Ti3Zn5 (No. 139) by DFT-r2SCAN → formation energy -0.20 eV per atom
orthorhombic Ni3Sb by DFT-r2SCAN → reflectance (450 nm) 38 %, reflectance (550 nm) 49 %, reflectance (633 nm) 56 %, reflectance (650 nm) 57 %